First-principles data

We ran SevenNet-0+D3(BJ) (machine-learned potential) on SrCaSn2O6 (No. 44) and found that its min. optical phonon freq. at Γ (imag. as negative) is -27.65 cm^-1.
We ran HISS on Mg2RuInGa2 (No. 12) and found that its electronic density of states near the Fermi level (within about 0.4 eV) is 0.306 states/eV per atom, its isotropic shear modulus μ (Hill approximation) is 55.61 GPa, its Young's modulus (Voigt–Reuss–Hill average) is 139.4 GPa, its maximum phonon frequency at Γ (simulation cell) is 300.6 cm^-1, its ν (Hill average) is 0.253 and its aggregate compressional wave velocity V_P is 5.180 km s⁻¹.